Computed values

At the HSEsol level, Pd3Pt5In4 (P-1) shows a DOS near E_F (about ±0.4 eV) of 0.247 states/eV per atom and an alloy formation enthalpy from the C2/m parent compounds Pd2In and Pt2In of -17.57 meV per atom. According to r2SCAN+SOC, ZnSnSb2 (zinc tin antimonide) (Cm) has a DOS near E_F (about ±0.4 eV) of 0.117 states/eV per atom. According to HSEsol, Co3NiCu8 (P-3m1) has a DOS near E_F (about ±0.4 eV) of 0.281 states/eV per atom, a spin polarization around the Fermi energy of -18.98 % and a maximum local spin moment of 2.163 μ_B. At the HISS level, Mg8Cu2AlZn (P422) shows a DOS near E_F (about ±0.4 eV) of 0.303 states/eV per atom and a frequency of the highest optical mode at Γ in the computed cell of 299.9 cm⁻¹. According to vdW-DF-C09, Mo2RuAl9 (P312) has a DOS near E_F (about ±0.4 eV) of 0.395 states/eV per atom. At the r2SCAN+SOC level, ZrTi2AgIn2 (I4/mmm) shows a DOS near E_F (about ±0.4 eV) of 0.866 states/eV per atom. According to LDA, Ta2NbRu6Pt3 (C2/m) has a DOS near E_F (about ±0.4 eV) of 0.749 states/eV per atom. According to HSE06, Sc3CoNiPt (I4/mmm) has a DOS near E_F (about ±0.4 eV) of 0.392 states/eV per atom, a spin polarization around the Fermi energy of 28.65 % and a maximum local spin moment of 1.646 μ_B. At the vdW-DF2 level, Sc3OsRuAu (I4/mmm) shows a DOS near E_F (about ±0.4 eV) of 0.444 states/eV per atom. At the LDA level, Pb2NiN2 (Fmmm) shows a DOS near E_F (about ±0.4 eV) of 0.731 states/eV per atom and a maximum local spin moment of 0.000 μ_B. At the LDA level, ZrAsSe (C2/m) shows a DOS near E_F (about ±0.4 eV) of 0.187 states/eV per atom. At the LDA level, BaRa3Pd2O6 (C2) shows a DOS near E_F (about ±0.4 eV) of 0.245 states/eV per atom. At the r²SCAN level, Mn2NiPt9 (P-3m1) (+0.8% biaxial strain in the (0001) plane) shows a DOS near E_F (about ±0.4 eV) of 0.818 states/eV per atom, a spin polarization around the Fermi energy of -9.27 %, a maximum local spin moment of 4.147 μ_B, a strain-induced change in total energy of 2.399 meV per atom and a ⟨σ_∥⟩ (tension positive) of 3.043 GPa. According to rVV10, ordered SnMoS0.5Se3.5 (P3m1) (at the lattice parameters of Ti2Mo2SSe7) has a DOS near E_F (about ±0.4 eV) of 0.432 states/eV per atom. At the HSEsol level, TiCoGe (P-6m2) shows a DOS near E_F (about ±0.4 eV) of 0.405 states/eV per atom, a spin polarization around the Fermi energy of 3.01 % and a maximum local spin moment of 1.201 μ_B. According to SCAN, ScAl3B8 (P6/mmm) has a DOS near E_F (about ±0.4 eV) of 0.160 states/eV per atom.